DFT results

Q: What does rev-vdW-DF2 give for the reaction Ta((CH3)3CN)(N(CH3)2)3* → Ta((CH3)3CN)(N(CH3)2)2* + N(CH3)2* on N-terminated ε-TaN(10-11)?
A: The transition-state Ta–N bond length for the bond being broken is 2.89 angstrom, the modulus of the imaginary harmonic frequency of the transition structure on a rigid slab is 49 cm^-1, the q_ads(TS), net Bader charge is -0.10 e and the ZPE correction to the forward barrier is -0.06 eV.